Pt3S2Se2Te2 (space group No. 8), (010) surface, 5.8 Å film; GGA-PBEsol; specific surface energy 0.91 J/m²
CaRh2GeP (space group I4mm), (100) surface, 6.0 Å film; rVV10; work function φ 4.17 eV
Ba2TeH2 (space group No. 139); r2SCAN meta-GGA (remark: doubtful); hole eff. mass (directional harmonic avg.) 0.843 m0
BeHgS2 (space group No. 115), aluminum substituting for beryllium (AlBe), 1 in 8; GGA-PBEsol; energy of substitution 0.68 eV
K2NaTiOF5 (space group No. 107), (100) surface, 5.9 Å film; HSE06 hybrid DFT; average nearest-neighbor distance ⟨d_NN⟩ 2.079 Å; separation of the film's two opposite outermost atomic planes 5.137 Å; minimum interatomic distance 1.695 Å
Co3Si (space group Cmcm), (010) surface, 11.0 Å film; DFT-LDA; magnetic moment 0.71 Bohr magnetons per atom
TaVCrC2 (space group R3m), Si substituting for C (next to 3 Ta and 3 V), 1 in 14; HSE06 hybrid DFT; energy of substitution 3.34 eV
Sr4TiCoO8 (space group No. 65), neutral oxygen interstitial (O_i), 28-atom cell; r2SCAN+rVV10; largest single-site spin moment (m_max) 0.808 Bohr magnetons
W (space group Im-3m), Na substituting for W, 1 in 32; HSE06 hybrid DFT; energy of substitution 4.35 eV
Zr3GaN (space group No. 63), (110) surface, 6.4 Å film; HSE06 hybrid DFT (remark: doubtful: it includes the strain energy of another functional's geometry); specific surface energy 2.20 J/m²
LiYMo3O8 (space group No. 156), neutral oxygen vacancy defect (VO) (next to 1 Li), 26-atom cell, from the pure elements; HSE06 hybrid DFT; ΔE_f 5.54 eV
CsBeBr3 (space group No. 160), chlorine substituting for bromine (ClBr), 1 in 27; MACE-MPA-0+D3(BJ) (machine-learned potential); energy of substitution -0.46 eV
Sr2YRh4Sb3 (space group P-4m2), neutral Sr interstitial, 30-atom cell, from the pure elements; MS-PBEl (remark: doubtful: it includes the strain energy of another functional's geometry); ΔE_f 3.69 eV
Nb2WMo4 (space group No. 42), (100) surface, 7.9 Å film; HSE06 hybrid DFT; work function φ 3.79 eV
Cs5AuAsP (space group No. 160); PET-OMAD-S (machine-learned potential); polycrystalline shear wave velocity 1.114 km/s; Debye temperature (elastic) 111.8 K
Co2AgCu2 (space group P3m1), Zn substituting for Co (site 4 of 4), 25% Zn; vdW-DF-cx; density of states within about 0.4 eV of the Fermi energy 0.601 states/eV per atom; spin polarization near the Fermi level -36.50 %; total spin moment per cell 4.575 Bohr magnetons; largest single-site spin moment (m_max) 1.548 Bohr magnetons
Li3AcBi2 (space group No. 164), (11-20) surface, 4.8 Å film; r2SCAN+SOC (remark: doubtful: it includes the strain energy of another functional's geometry); specific surface energy 0.58 J/m²
MnB (manganese monoboride) (space group No. 63), (100) surface, 7.3 Å film; GGA-PBEsol; work function φ 4.60 eV
epsilon-dititanium nitride, (101) surface, 10.2 Å film; HSE06 hybrid DFT (remark: doubtful: it includes the strain energy of another functional's geometry); specific surface energy 2.81 J/m²
MoMn2Ga (space group No. 225), (110) surface, 6.2 Å film; GGA-PBEsol; density of states within about 0.2 eV of the Fermi energy 0.942 states/eV per atom; spin polarization near the Fermi level -17.51 %; largest single-site spin moment (m_max) 2.270 Bohr magnetons
TaWC2, thin (11-20)-oriented layer, about 7 Å thick, with Mo for the outermost Ta; HSE06 hybrid DFT; work function φ 4.53 eV
MgScAu2 (space group P63/mmc), (11-20) surface, 11.3 Å film; r2SCAN meta-GGA; work function φ 3.96 eV
La2Te5 (space group No. 11), chlorine substituting for tellurium (ClTe) (site 5 of 5), 1 in 20; HSE06+D3(BJ); density of states within about 0.4 eV of the Fermi energy 0.201 states/eV per atom
Sr2ZrGeO6 (space group Fm-3m), Sb substituting for Ge, 1 in 4; DFT-LDA (remark: doubtful: it includes the strain energy of another functional's geometry); energy of substitution 4.18 eV